Computed values

Within the study of adsorption in HSE06+D4 (starting from r2SCAN's structures), the (20-1) surface of Cu11Ag9 [Cm] (remark: on one of two sides that nearly tie) is found to have an adsorption energy of S by HSE06+D4 of -1.53 eV.